Simulation summary

When a hexagonal aluminum nitride (10-10)/cubic scandium nitride (100) stack is calculated with r2SCAN+rVV10 with HSE06 band edges, the VBO (AlN relative to ScN) is -1.65 eV and the CBO (AlN relative to ScN) is 3.07 eV.
When a rock-salt magnesium oxide (100)/cubic ScAuSn (100) stack is calculated with r2SCAN+rVV10 with HSE06 band edges, the VBO (MgO relative to ScAuSn) is -3.18 eV and the CBO (MgO relative to ScAuSn) is 3.36 eV.
We ran r2SCAN+rVV10 with HSE06 band edges on Fm-3m LiBr(100) on P63mc CdSe(10-10) and found that its VBO (LiBr relative to CdSe) is -1.33 eV and its CBO (LiBr relative to CdSe) is 3.35 eV.
We ran r2SCAN+rVV10 with HSE06 band edges on a rock-salt potassium fluoride (100)/fluorite calcium fluoride (110) stack, lattice match 2 and found that its VBO (KF relative to CaF2) is 0.733 eV and its CBO (KF relative to CaF2) is -0.360 eV.
We ran r2SCAN+rVV10 with HSE06 band edges on an orthorhombic barium magnesium fluoride (010)/cubic strontium fluoride (110) stack and found that its VBO (BaMgF4 relative to SrF2) is -0.263 eV and its CBO (BaMgF4 relative to SrF2) is 0.130 eV.
When Pna21 LiB3O5(100) on R-3c TeO3(01-12) is calculated with r2SCAN+rVV10 with HSE06 band edges, the VBO (LiB3O5 relative to TeO3) is 0.121 eV and the CBO (LiB3O5 relative to TeO3) is 5.39 eV.
We ran r2SCAN+rVV10 with HSE06 band edges on an orthorhombic indium(I) bromide (010)/rhombohedral bismuth telluride (0001) stack and found that its VBO (InBr relative to Bi2Te3) is 0.821 eV and its CBO (InBr relative to Bi2Te3) is 1.87 eV.
When a cubic cobalt(II) oxide (100)/delafossite cuprous chromite (1-102) stack is calculated with r2SCAN+rVV10 with HSE06 band edges, the VBO (CoO relative to CuCrO2) is -0.0891 eV and the CBO (CoO relative to CuCrO2) is 0.264 eV.
When a cubic barium selenide (100)/orthorhombic antiperovskite Ba3GeO (010) stack is calculated with r2SCAN+rVV10 with HSE06 band edges, the VBO (BaSe relative to Ba3GeO) is -2.69 eV and the CBO (BaSe relative to Ba3GeO) is -0.606 eV.
We ran r2SCAN+rVV10 with HSE06 band edges on Fm-3m SrF2(111) on R-3m KPrS2(0001) (remark: 4f levels left out) and found that its VBO (SrF2 relative to KPrS2) is -4.98 eV and its CBO (SrF2 relative to KPrS2) is 1.02 eV.
We ran r2SCAN+rVV10 with HSE06 band edges on an orthorhombic yttrium fluoride (101)/rhombohedral Ba2NF (0001) stack and found that its VBO (YF3 relative to Ba2NF) is -7.01 eV and its CBO (YF3 relative to Ba2NF) is 1.46 eV.
When Fm-3m CaF2(111) on I4/mcm AgAuF4(112) is calculated with r2SCAN+rVV10 with HSE06 band edges, the VBO (CaF2 relative to AgAuF4) is -2.32 eV and the CBO (CaF2 relative to AgAuF4) is 4.87 eV.
When a cubic potassium zinc fluoride (110)/cubic gallium phosphide (110) stack is calculated with r2SCAN+rVV10 with HSE06 band edges, the VBO (KZnF3 relative to GaP) is -2.96 eV and the CBO (KZnF3 relative to GaP) is 1.21 eV.
When a tetragonal hafnium oxide (001)/triclinic HZO (001) [baddeleyite (001)] stack is calculated with r2SCAN+rVV10 with HSE06 band edges, the VBO (HfO2 relative to HfZrO4) is -0.457 eV and the CBO (HfO2 relative to HfZrO4) is 0.479 eV.
When a cubic sodium bromide (100)/rock-salt potassium iodide (110) stack is calculated with r2SCAN+rVV10 with HSE06 band edges, the VBO (NaBr relative to KI) is -0.694 eV and the CBO (NaBr relative to KI) is -0.0679 eV.
We ran r2SCAN+rVV10 with HSE06 band edges on a monoclinic zinc tungstate (110)/tetragonal CuBSe2 (110) stack and found that its VBO (ZnWO4 relative to CuBSe2) is -3.44 eV and its CBO (ZnWO4 relative to CuBSe2) is -1.44 eV.
When a hexagonal beryllium oxide (10-10)/rhombohedral RbHoS2 (10-14) stack is calculated with r2SCAN+rVV10 with HSE06 band edges (remark: 4f levels left out), the VBO (BeO relative to RbHoS2) is -2.42 eV and the CBO (BeO relative to RbHoS2) is 4.02 eV.
When R-3 MgTiO3(0001) on R-3c Ga2O3(0001) is calculated with r2SCAN+rVV10 with HSE06 band edges, the VBO (MgTiO3 relative to Ga2O3) is -0.754 eV and the CBO (MgTiO3 relative to Ga2O3) is -0.122 eV.
We ran r2SCAN+rVV10 with HSE06 band edges on an antifluorite sodium oxide (110)/cubic rubidium hydride (100) stack and found that its VBO (Na2O relative to RbH) is 0.317 eV and its CBO (Na2O relative to RbH) is 0.00732 eV.
We ran r2SCAN+rVV10 with HSE06 band edges on F-43m ZnSe(110) on Fd-3m ZnAl2O4(110) and found that its VBO (ZnSe relative to ZnAl2O4) is 2.67 eV and its CBO (ZnSe relative to ZnAl2O4) is -1.03 eV.
When a cubic strontium titanate (110)/orthorhombic ZrGeTe4 (010) stack is calculated with r2SCAN+rVV10 with HSE06 band edges, the VBO (SrTiO3 relative to ZrGeTe4) is -2.20 eV and the CBO (SrTiO3 relative to ZrGeTe4) is 0.499 eV.
When a cubic ceria (110)/cubic zinc sulfide (110) stack is calculated with r2SCAN+rVV10 with HSE06 band edges, the VBO (CeO2 relative to ZnS) is -1.83 eV and the CBO (CeO2 relative to ZnS) is -1.75 eV.
We ran r2SCAN+rVV10 with HSE06 band edges on P42/mnm MgF2(101) on P-31m PbSb2O6(11-20) and found that its VBO (MgF2 relative to PbSb2O6) is -2.80 eV and its CBO (MgF2 relative to PbSb2O6) is 3.62 eV.
We ran r2SCAN+rVV10 with HSE06 band edges on Pnma CaTiO3(010) on P-1 HfZrO4(001) [baddeleyite (001)] and found that its VBO (CaTiO3 relative to HfZrO4) is 1.02 eV and its CBO (CaTiO3 relative to HfZrO4) is -0.419 eV.